First-principles data

Calculations on a freestanding (011)-oriented HfO2 thin film 8 cation layers thick, cut from the ferroelectric orthorhombic Pca2_1 phase (polar axis c, at -1.5% biaxial strain, bare, faces named by its polarization as cut) with r2SCAN on r2SCAN+rVV10 geometries (remark: not checked against measurements; the film left that phase as it relaxed, and what it became depends on the search) yield a (E_slab − N·E_bulk)/(2A), with E_bulk at the same strain as the slab of 1.451 J/m^2, an energy difference ΔE relative to the undeformed monoclinic (P21/c) bulk crystal of 495.1 meV per cation and a vacuum level on the side the polarization points toward minus that on the opposite side of 0.00 eV.

Calculations on an O atom (bonded to 1 In and 3 Zn; 3.12 Å from the defect) (the lower in shift of 2 such) at interstitial H (charge -1; as H on metal; nearest metals Zn at 1.6 Å, In at 2.1 Å, Ga at 2.7 Å, Zn at 2.8 Å and In at 3.2 Å) in amorphous In-Ga-Zn oxide (In:Ga:Zn = 2:1:1) with r2SCAN (remark: not checked against measurements; a learned potential made the glass; usually not the lowest form at this charge; without the cell's charged background, about 0.2 eV higher per unit of positive charge; with the core hole its sign may differ) yield a ΔE_B(O 1s, initial state) with respect to the pristine-film O average of 0.01 eV and an initial-state O 1s core-level binding energy shift relative to the same atom in the defect-free structure of -0.08 eV.

With r2SCAN-D4//ωB97X-D3(BJ), we obtain for electron-impact cracking of SnClI2 gas to SnClI⁺ + I + 2e⁻ (remark: not checked against measurements) a reaction threshold energy from thermochemistry at 0 K of 10.20 eV.

With HSE06 ΔSCF on r2SCAN geometries, we obtain for a N–Al defect pair (N_Ge–Al_Ge) in alpha-germanium (at the measured lattice, charge 0, atom: Al with 1 N at 2.01 Å and 3 Ge at 2.51 to 2.52 Å, part of the defect) (remark: such values missed their lab check, which had only other elements; one k-point can split like atoms by about 0.3 eV) an Al 2p XPS chemical shift vs. Al on the Ge site (q = -1) of 1.21 eV.

Calculations on Pt-site Ag in free-standing 1T-PtS2 single layer with HSE06 (remark: the defect holds the carrier little better than the perfect sheet does; such values missed their lab check) yield a (-1/-2) defect level above the top of the valence band of 2.93 eV, a (-1/-2) defect level below the bottom of the conduction band of -0.24 eV and a (-1/-2) transition level referenced to vacuum of -4.09 eV.

With r2SCAN, we obtain for C (space group Fd-3m) (under a constant hydrostatic pressure of 8 GPa, in tension along [100], other stresses relaxed, stress and strain counted from the hydrostatic state) a transverse strain along [010] at 45% tensile strain of 3.1 %.

Calculations on the nearest metal to an H on metal at interstitial H (charge -1) in amorphous-phase In2O3 with HSE06 ΔSCF on r2SCAN geometries (remark: not checked against measurements; a learned potential made the glass; without the cell's charged background, about 0.2 eV higher per unit of positive charge; some sites include a lasting rearrangement of the glass; most sites probably have a lower form) yield an average In 3d chemical shift at 16 indium sites from the mean indium binding energy in the defect-free film of -0.20 eV, a minimum In 3d core-level binding-energy shift over 16 In sites (relative to the In mean in the defect-free film) of -0.54 eV, a XPS binding-energy shift of In 3d from the indium average in the defect-free film (highest value among 16 sites where the probed atom is In) of 0.22 eV, a ΔBE(In 3d) vs. the defect-free film's In mean, avg. of the 4 sites bonded to 4 O + 1 H of -0.01 eV and a ΔBE(In 3d) vs. the defect-free film's In mean, avg. of the 11 sites bonded to 5 O + 1 H of -0.29 eV.

With rev-vdW-DF2//r2SCAN+rVV10, we obtain for the etch step *Mo + *OH + HBr(g) → *Mo-Br + H2O(g) (HBr turning OH into H2O; once the site has reacted with 1 HBr) on Mo(110), with half a layer of O in threefold hollows (2×1) (1.12 nm² cell) (remark: not checked against measurements) an energy of adsorption before the reaction step (negative if bound) of -0.32 eV, a reaction energy from the separated reactants to the separated products of -0.68 eV and a lowest reaction energy found among the sites, separated reactants to separated products of -0.83 eV.

Calculations on the Σ25 (710)[001] symmetric tilt grain boundary in β-Sn with r2SCAN (remark: r2SCAN puts another bulk phase lower; a lower structure may exist; may depend on the cell's size; the boundary is a wide layer) yield a distance of closest approach between Sn atoms of 2.92 Å.

Calculations on O_i defect in amorphous In-Zn oxide, cation ratio In:Zn = 2:1 (at a site where it rests at charge 0 as a peroxide ion, with O bonded to Zn at 2.02 Å, In at 2.31 Å, and O bonded to In at 2.12 Å, Zn at 2.15 Å, Zn at 2.16 Å) with HSE06 (relaxed in HSE06) (remark: a learned potential made the glass; not checked against measurements, and a related check on crystals missed; one site in one model; a lower form of another sort isn't counted) yield a (0/-1) defect level below the bottom of the conduction band of 0.02 eV, a (-1/-2) defect level below the bottom of the conduction band of 1.03 eV, a (0/-1) defect level above the top of the valence band of 1.88 eV and a (-1/-2) defect level above the top of the valence band of 0.88 eV.

Calculations on the gas-phase reaction WO(NMe2)4 → W(O)H(NMe2)3 + MeN=CH2 with r2SCAN-D4//PBE0-D3(BJ) (remark: not checked against measurements) yield a reaction enthalpy change, ΔH_rxn (298 K) of 128.7 kJ mol⁻¹.

With r2SCAN+rVV10, we obtain for CF adsorbed on Ir(111), with a quarter layer of O in fcc hollows (2×2) (coverage 0.98 per nm², intact) (remark: not checked against measurements; at best metastable, as a reacted form is lower in r2SCAN+rVV10; a bond of the surface opens) an E_ads (negative for stable adsorption) of -5.55 eV.

Calculations on scission of SiCl2I2* into SiCl2I* and I* on the (011) face of IrSi terminated by Si (axes b < a < c) with harmonic transition-state theory on optB88-vdW//rev-vdW-DF2 (remark: the same calculation in rev-vdW-DF2 missed its lab check on barriers; DFT didn't follow the whole path) yield a decadic logarithm of the forward rate coefficient in s⁻¹ at 200 °C of 11.3, a decadic logarithm of the forward rate coefficient in s⁻¹ at 300 °C of 11.5, a decadic logarithm of the forward rate coefficient in s⁻¹ at 400 °C of 11.7, a base-10 logarithm of the per-site reverse rate constant in s⁻¹ at 300 °C and unit coverages of -3.4 and a reactive sticking coefficient at 300 °C (log10) of 0.0.

Calculations on the third transition state in the aqueous cleavage of the Si-Sn bond of Si(OH)3-SnH3 (a cluster model of SiGeSn) by HF (3 further explicit waters, etchant at 1 mol/L, associative path; at this point: H transfer) with B3LYP-D4/C-PCM yield a length of the Si–Sn bond to the leaving group of 4.432 Å and an imaginary frequency (absolute value) of 1309 cm-1.

Calculations on an N atom (bonded to 2 C and Ga; accepting an H bond from O; one of 2 alike) of intact adsorbed Ga(NMe2)3 on SiO2(101) (α-cristobalite, single SiOH: 4.9 nm⁻²) (coverage 0.61 per nm²) with r2SCAN ΔSCF on r2SCAN+rVV10 geometries (remark: its lab check passed, but had no case like this; at best metastable, as a reacted form is lower) yield a N 1s BE (vs. E_vac of the adsorbate-free surface, one-point calibration to experiment) of 404.04 eV.

Calculations on a Ti atom (in C6H18N3Ti; bonded to 3 N, and to 3 Cu of the surface) of the adsorbed product of the step Ti(NMe2)4 → Ti(NMe2)3* + NMe2* on bare Cu(111) surface (coverage 1.14 per nm²) with PBEsol ΔSCF on r2SCAN+rVV10 geometries (remark: not checked against measurements; the product may have lower forms; less sure for a transition metal in a compound) yield a core-level Ti 2p3/2 binding-energy shift (relative to Ti bonded to 4 N in gaseous Ti(NMe2)4, after adding the adsorbate-free surface's work function) of -0.28 eV.

Calculations on a Zn atom (bonded to 4 O; 3.87 Å from the defect) at an O vacancy (charge 0; the missing O was bonded to 1 In, 2 Ga and 1 Zn; nearest metals Ga at 1.7 Å, Ga at 1.7 Å, Zn at 1.8 Å, In at 2.7 Å and Ga at 3.2 Å) in In-Ga-Zn oxide (amorphous, 1:3:6 metal atomic ratio) with r2SCAN (remark: not checked against measurements; a learned potential made the glass; with the core hole its sign may differ) yield a ΔE_B(Zn 1s, initial state) with respect to the pristine-film Zn average of 0.38 eV and an initial-state Zn 1s core-level binding energy shift relative to the same atom in the defect-free structure of 0.00 eV.

Calculations on a substitutional Sb impurity at the Ge site in zinc-blende GeSi with r2SCAN with HSE06 band edges (remark: a further charge may be stable; this method missed its lab check) yield a maximum stable charge state, q_max of 1 e and a lowest stable defect charge state of 0.00 e.

With r2SCAN+rVV10, we obtain for the etch step (*Si)2(*SiH)GeF + HF(g) → (*Si)2GeF2 + *SiH2 (HF breaking the Ge-Si dimer bond; Ge in place of the reacting Si atom) on Si(100) 2×1 with both atoms of every dimer bearing one H (1.18 nm² cell) a r(Ge-F) at the TS, bond formed of 2.14 Å, a r(Si-H) at the TS, bond formed of 2.04 Å, a F-H separation at the saddle point (bond broken in the reaction) of 1.02 Å, a Ge-Si separation at the saddle point (bond broken in the reaction) of 3.13 Å and a ν_imag of the transition state (lower bound) of 247 cm-1.

Calculations on Fe on Si's site in alpha-Si3N4 (space group P31c) (on the 6c site with 4 N neighbours at a mean 1.74 Å) with HSE06 (remark: a charge may not be stable; this method missed its lab check) yield a maximum stable charge state, q_max of 1 e.

Calculations on Pt5P2 (space group C2/c, #15) with rev-vdW-DF2 (remark: not checked against measurements) yield an enthalpy of formation (from solid Pt and black phosphorus) of -0.4 eV per atom.

With RPBE, we obtain for the Rh vacancy on fcc Rh(331) (ideal cut) (remark: not checked against measurements) an energy of formation, E_f, measured from the bulk of 0.52 eV.

Calculations on a shorted capacitor of polar (Pca21) HfO2 (111) between Ru(0001) electrodes (4 cation planes thick, hcp Ru strained to fit the film, abrupt single-domain model, polarization counted from cubic fluorite) with r2SCAN+rVV10 (remark: not checked against measurements) yield a minimum principal strain of the electrode matched to the film (tensile positive) of -0.5 % and a maximum in-plane principal strain applied to the electrode to match the film (positive for tension) of 2.1 %.

With harmonic transition-state theory on RPBE//rev-vdW-DF2, we obtain for the reaction SiClI* → SiCl* + I* on Si-terminated ZrSi2(021) (axes c < a < b) a decadic logarithm of the forward rate coefficient in s⁻¹ at 200 °C of 9.8, a decadic logarithm of the forward rate coefficient in s⁻¹ at 300 °C of 10.3, a decadic logarithm of the forward rate coefficient in s⁻¹ at 400 °C of 10.6 and a base-10 logarithm of the per-site reverse rate constant in s⁻¹ at 300 °C and unit coverages of 1.8.